First-principles data

Lu₂Cr₂O₇ [No. 141] by PBE+U => net spin moment 0.00 μB per atom
Ni₃SO₆ [No. 146] by LAK => net spin moment 0.20 μB per atom
Fe₃CoNi₈ [No. 10] by DFT-PBE => net spin moment 1.22 μB per atom
Heusler MnCo2Si [Fm-3m] by LAK => net spin moment 1.25 μB per atom [experimental value: saturation moment per atom 1.27 μB (ground state)]
sodium chromium disulfide (NaCrS₂) [No. 164] by PBEsol+U => net spin moment 0.75 μB per atom
Fe₂Co₃Ni₃ [No. 47] by DFT-PBE => net spin moment 1.48 μB per atom
Fe₂SiO₅ [No. 36] by PBE+U => net spin moment 0.00 μB per atom
WVO₄ [No. 65] by DFT-PBEsol => net spin moment 0.34 μB per atom
CrTaSe₄ [No. 65] by DFT-PBEsol => net spin moment 0.47 μB per atom
Sr₂CoBi₂O₆ [No. 65] by PBE+U => net spin moment 0.04 μB per atom
TlFeO₃ [No. 167], (101̄0)-plane biaxial strain: -3%, cell clamped out of plane by revTPSS => net spin moment 0.56 μB per atom
V₄FeS₈ [No. 216] by DFT-r2SCAN => net spin moment 0.77 μB per atom